Na₂AsTe₃ (P2₁/c); r2SCAN+rVV10; magnetic moment per atom 0.00 Bohr magnetons per atom
La₃Ta₂N₆ (lanthanum tantalum nitride) (I4/mmm); DFT-r2SCAN; intrinsic resistivity at 300 K 51.1 μΩ·cm
Zr-Zn-Ga compound Zr₄ZnGa₃ (Pmm2); anisotropic Eliashberg theory in r2SCAN; Tc within anisotropic Migdal-Eliashberg theory at the r2SCAN level 0.3 K
CuCo₂(PO₄)₂ (P2₁/c), temperature: 300; Boltzmann equation in PET-OMat, on a structure that the potential relaxed and DFT didn't (remark: without scattering by spins); mean phonon thermal conductivity κph at room temperature from the Peierls-Boltzmann equation with a learned interatomic potential 2.03 W/(m K); κL along the highest-κL direction (BTE, MLIP, 300 K) 2.76 W/(m K); smallest eigenvalue of κ_lat (ML potential, phonon BTE, T = 300 K) 1.55 W/(m K); max-to-min anisotropy ratio of the phonon thermal conductivity at room temperature from BTE calculations with a machine-learned force field 1.78; isotropic average of κl at room temperature in the absence of isotopic disorder (MLFF-based Boltzmann transport calculation) 2.04 W/(m K); κL along a at room temperature (MLIP, BTE) 1.95 W/(m K)